Simulation summary

According to r2SCAN, an O atom (bonded to 1 In and 2 Ga at 1.81 to 2.22 Å) in amorphous indium gallium oxide with an atomic In:Ga ratio of 1:1 (undefected host, quenched structure no. 4) (remark: such values missed their lab check; a learned potential made the glass) has a ¹⁷O C_Q of 5.95 MHz and an EFG tensor asymmetry of 0.43.